Ca2AlNbO6 (I4/m)
functional: r2SCAN
remark: doubtful
hole eff. mass (directional harmonic avg.): 1.776 mₑ

HgZrF6 (R-3)
functional: r2SCAN
remark: doubtful: it relaxed to a cell whose proportions differ from the given one's by over 8%
hole eff. mass (directional harmonic avg.): 1.734 mₑ
Voigt–Reuss–Hill shear modulus: 9.05 GPa
Young's modulus E in the Hill approximation: 20.82 GPa
C11: 17.95 GPa
C12: -2.10 GPa

Cs2PtF4Cl2 (I4/mmm)
functional: WC
hole eff. mass (directional harmonic avg.): 2.062 mₑ
C44: 7.15 GPa

K2CaCdP2 (P-4m2)
functional: r2SCAN+rVV10
remark: doubtful
hole eff. mass (directional harmonic avg.): 0.948 mₑ

CsRbSr2As2 (P4mm)
functional: PBEsol+D3
hole eff. mass (directional harmonic avg.): 0.673 mₑ

Mg2SiGeSb4 (I-4)
functional: r2SCAN+rVV10
hole eff. mass (directional harmonic avg.): 0.172 mₑ
mixing enthalpy with respect to I-42d MgGeSb2 and I-42d MgSiSb2: -0.429 meV per atom

ScIn3O6 (Pmn21)
functional: HSE06
remark: doubtful
hole eff. mass (directional harmonic avg.): 2.048 mₑ

Cd4Zn2SeS3Te2 (C2)
functional: LDA
remark: doubtful
hole eff. mass (directional harmonic avg.): 0.173 mₑ